bare Mo(110), O atom (bonded to N, and to Mo of the surface) of intact adsorbed N2O, coverage 0.89 per nm² / r²SCAN+rVV10 (remark: at best metastable, as a reacted form is lower) / oxygen–nitrogen bond length 1.46 Å / O–Mo bond length to the surface 2.02 Å / Δz above the uppermost heavy atom of the adsorbate-free surface 1.9 Å
bare NiAl(110), O atom (bonded to N, and to Al of the surface) of intact adsorbed N2O, coverage 1.08 per nm² / r²SCAN+rVV10 (remark: at best metastable, as a reacted form is lower) / oxygen–nitrogen bond length 1.37 Å / O–Al bond length to the surface 1.82 Å / Δz above the uppermost heavy atom of the adsorbate-free surface 1.8 Å